diffusion of Ti within the plane of the Σ3 (111)/[11̄0] symmetric tilt GB of FCC Ir
functional: r²SCAN
remark: this method missed its lab check
Ti–V pair migration energy along [11̄0] (Ir sites): 2.56 eV
Ti–V pair migration energy along [112̄] (Ir sites): 2.56 eV